| Compound | Space group | System | Functional | Remark | Result |
|---|---|---|---|---|---|
| MnPt6Zn5(010) surface | Cmmm | 12.0 Å thick film | GGA-PBEsol | not the ground state | surface formation energy 1.86 J m⁻² |
| La2TaNbO8 | Cm | - | HSE06 | - | volumetric mass density 6.899 g/cm3; average nearest-neighbor distance ⟨dNN⟩ 2.014 Å; unit cell dimension a 14.74 Å; b lattice parameter 3.932 Å; lattice parameter c 5.646 Å; β angle of the conventional unit cell 90.20 deg |
| HfV3Ga2N2 | P3m1 | neutral Va_Ga (next to 6 Ga, 3 Hf and 3 V), vs. pure elements, 32 atoms/cell | PET-OMat-S (machine-learned potential) | - | E_f 2.47 eV |
| Co3Si(100) surface | Pmmn | 4.0 Å thick film | r²SCAN | - | net magnetic moment μ 1.26 Bohr magnetons per atom |
| In2Ga2PSb3 | R-3m | - | vdW-DF2 | - | density of states N(E) averaged over approximately EF ± 0.4 eV 0.520 states/eV per atom |
| CoPdCuSn | P3m1 | - | PBEsol+DMFT | - | max. long-lived d moment (PM state) 0.474 Bohr magnetons; max. d-shell μ_inst 1.433 Bohr magnetons; quasiparticle mass enhancement 1.507 |
| Ni4Cu3Al(100) surface | I4/mmm | 5.4 Å thick film | r²SCAN | - | work function 4.86 eV |
| MoBiF6 | R-3 | Pb substituting for Bi, 1 in 4 | mBEEF | doubtful: it includes the strain energy of another functional's geometry | substitution energy E_sub -0.46 eV |
| Ag3Cu4 | I4/mmm | (100) surface, 7.1 Å film | HSE12s | doubtful: it includes the strain energy of another functional's geometry | surface formation energy 1.05 J m⁻² |
| NiBi3(010) surface | Pnma | 6.1 Å thick film | LDA | - | work function 4.24 eV |
| W6Ag | R-3 | (10-10) surface, 3.4 Å film | HISS | - | calculated bandgap energy 0.00 eV |
| CrSnO4 | I-4m2 | (100) surface, 7.6 Å film | HSE06 | - | net magnetic moment μ 0.33 Bohr magnetons per atom |
| MgHfRh4Zn2 | P4/mmm | - | GGA-PBEsol | - | density of states N(E) averaged over approximately EF ± 0.4 eV 0.412 states/eV per atom |
| WMo8(101) surface | I4/mmm | 8.9 Å thick film | HISS | - | work function 3.87 eV |
| Y6GaAs2(10-10) surface | P-62m | 13.6 Å thick film | HISS | - | calculated bandgap energy 0.00 eV |
| Mo3ReS6Te2 | P1 | As_S (site 6 of 6), site fraction 1/12 | r²SCAN+D3(BJ) | - | substitution energy E_sub 0.79 eV |